Calculated properties

Calculations on a (001) slab of trirutile ZnSb₂O₆ (9.3 Å slab) with DFT-PBEsol yield a mean distance to the nearest neighbour of 1.948 Å, a distance between the film's outermost nuclei of 8.415 Å and a shortest distance between two atoms of 1.884 Å. With DFT-PBEsol, we obtain for a (001) slab of ε-Bi₂O₃ (11.2 Å slab) a mean distance to the nearest neighbour of 2.127 Å, a distance between the film's outermost nuclei of 11.43 Å and a shortest distance between two atoms of 2.077 Å. Calculations on the (010) surface of PdNiSi2 (P21/m) (10.2 Å film) with DFT-PBEsol yield a mean distance to the nearest neighbour of 2.294 Å, a distance between the film's outermost nuclei of 8.347 Å and a shortest distance between two atoms of 2.207 Å. Calculations on a (110) slab of Ni₃In₂Bi₂ (#12) (4.0 Å slab) with DFT-PBE yield a mean distance to the nearest neighbour of 2.548 Å, a distance between the film's outermost nuclei of 3.199 Å and a shortest distance between two atoms of 2.540 Å. With DFT-PBE, we obtain for the (110) surface of CoNiAl2 (Pmm2) (8.7 Å film) a mean distance to the nearest neighbour of 2.424 Å, a distance between the film's outermost nuclei of 6.840 Å and a shortest distance between two atoms of 2.380 Å. Calculations on a (010) slab of GeSiO₄ (#65) (12.3 Å slab) with DFT-r2SCAN yield a mean distance to the nearest neighbour of 1.790 Å, a distance between the film's outermost nuclei of 11.58 Å and a shortest distance between two atoms of 1.690 Å. With DFT-PBE, we obtain for a (001) slab of NaCl-type LuBi (6.2 Å slab) a mean distance to the nearest neighbour of 3.095 Å, a distance between the film's outermost nuclei of 3.660 Å and a shortest distance between two atoms of 3.095 Å. Calculations on a (112̄0) slab of MoP (#187) (9.6 Å slab) with DFT-PBEsol yield a mean distance to the nearest neighbour of 2.404 Å, a distance between the film's outermost nuclei of 8.282 Å and a shortest distance between two atoms of 2.356 Å. Calculations on a (0001) slab of akimotoite (MgSiO₃) (9.1 Å slab) with DFT-PBE yield a mean distance to the nearest neighbour of 1.823 Å, a distance between the film's outermost nuclei of 7.435 Å and a shortest distance between two atoms of 1.758 Å. Calculations on the (11-20) surface of PtTe (R-3m) (5.9 Å film) with DFT-PBE yield a mean distance to the nearest neighbour of 2.623 Å, a distance between the film's outermost nuclei of 4.869 Å and a shortest distance between two atoms of 2.601 Å. Calculations on the (001) surface of CoB (Pnma) (3.9 Å film) with DFT-PBE yield a mean distance to the nearest neighbour of 1.861 Å, a distance between the film's outermost nuclei of 2.652 Å and a shortest distance between two atoms of 1.736 Å. With DFT-PBE, we obtain for a two-dimensional (2D) nanosheet of HfTiTe₄ a mean distance to the nearest neighbour of 2.819 Å, a height between the outermost atoms of 3.563 Å, a lattice constant a of 3.856 Å, a lattice constant b of 6.717 Å and a mean distance from Te to its 3 nearest neighbours of 2.842 Å. With DFT-PBEsol, we obtain for a (100) slab of MgZn₂O₃ (#36) (4.9 Å slab) a mean distance to the nearest neighbour of 1.892 Å, a distance between the film's outermost nuclei of 3.218 Å and a shortest distance between two atoms of 1.862 Å. With DFT-PBE, we obtain for a (001) slab of TaNb₂CN₂ (#71) (18.9 Å slab) a mean distance to the nearest neighbour of 2.163 Å, a distance between the film's outermost nuclei of 17.20 Å and a shortest distance between two atoms of 2.074 Å. With DFT-r2SCAN, we obtain for a (111) slab of Mg₃P₂ (#224) (6.9 Å slab) a mean distance to the nearest neighbour of 2.505 Å, a distance between the film's outermost nuclei of 4.617 Å and a shortest distance between two atoms of 2.447 Å. Calculations on a (101̄0) slab of wurtzite ZnSe (#186) (13.8 Å slab) with DFT-PBEsol yield a mean distance to the nearest neighbour of 2.401 Å, a distance between the film's outermost nuclei of 11.90 Å and a shortest distance between two atoms of 2.322 Å.